DFT results

GaIn3Sc2N6 in P3m1, no. 156, neutral Ga-on-In antisite defect (site 1 of 3), supercell size: 36 atoms, reference: pure elements
functional: DFT-LDA
remark: doubtful: it includes the strain energy of another functional's geometry
defect formation energy: -0.19 eV

MgMoF6 in P-31c, In substituting for Mo, 1 in 6
functional: DFT (r2SCAN)
total magnetic moment per cell: 9 μ_B
maximum spin magnetic moment on a single atom: 1.208 μ_B

NiCuAl2 in R3m, (11-20) surface, 4.1 Å film
functional: SOGGA
remark: doubtful: it includes the strain energy of another functional's geometry
γ_surf: 1.70 J m-2

K2ScInO4 in P2/m, N substituting for O (next to 2 In and 1 Sc), 1 in 16
functional: r2SCAN+rVV10
total magnetic moment per cell: 1 μ_B
maximum spin magnetic moment on a single atom: 0.726 μ_B

Sn3Ge4 in C2/m, no. 12, (100) face, film thickness: 14.1 Å, termination: H
functional: r2SCAN+SOC
VBM depth below vacuum: 4.37 eV

Ir2Pu in Fd-3m, no. 227, Zr dopant on a Pu site, 1 out of 8
functional: DFT-LDA
electronic density of states near the Fermi level (within about 0.4 eV): 2.038 states/eV per atom
near-EF spin polarization: 66.22 %
total magnetic moment per cell: 33.38 μ_B
maximum spin magnetic moment on a single atom: 4.683 μ_B

Pd7SnP2 in Fmmm, (110) surface, 7.9 Å film
functional: DFT (PBEsol)
γ_surf: 1.30 J m-2

V2Ta3C5 in I4/mmm, no. 139, (110) face, film thickness 6.5 Å
functional: hybrid DFT (HSE06)
work function φ: 3.61 eV

Pd4Mn in I4/m, no. 87, (110) face, film thickness 4.3 Å
functional: r2SCAN+SOC
remark: not the ground state
γ_surf: 1.87 J m-2

SnAuNiSb in P3m1, no. 156, (11-20) face, film thickness 10.3 Å
functional: optB86b-vdW
work function φ: 4.69 eV

GaAuSc in P-6m2, no. 187, Cd dopant on a Ga site, 1 out of 12
functional: r2SCAN+SOC
remark: doubtful: it includes the strain energy of another functional's geometry
energy of substitution: 1.08 eV

Ag5Pt2, (100)-oriented slab, t_film ≈ 9 Å, surface ∥ parent {310}_cubic, outermost Ag → Au
functional: DFT (PBEsol)
computed band gap: 0.00 eV